First-principles data

Calculations on the gas-phase dissociation Cu(allyl)2⁻ (rearranged) → Cu(allyl) + allyl⁻ with ωB97M-V//ωB97X-D3(BJ) (remark: not checked against measurements) yield a reaction energy for dissociation at 0 K of 2.88 eV.